Calculated properties

Task: estimate the r2SCAN meta-GGA result for the (010) surface plane of TbGa [#63] (Tb-terminated, with Ga beneath).
Answer: work function 2.95 eV

Q: What does r2SCAN meta-GGA give for the (111) surface plane of antiperovskite Co3ZnC (Co3Zn-terminated, with C beneath)?
A: The work function is 4.82 eV.

Q: What does r2SCAN meta-GGA give for the (10-11) surface plane of α-zirconium [#194] (Zr-terminated, with Zr beneath)?
A: The work function is 3.81 eV.
Measurements on Zr (P63/mmc) find a work function of 4 eV (polycrystal, preferred literature value).

Q: What does r2SCAN meta-GGA give for the (100) surface plane of TiVN2 [#123] (TiN-terminated, with VN beneath)?
A: The work function is 3.26 eV.